Computed values

[HSE06+D3] triclinic HfZr2Se3S3 (space group P1): alloy formation enthalpy from the P-31m parent compounds HfZr2Se6 and HfZr2S6 = 1.620 meV/atom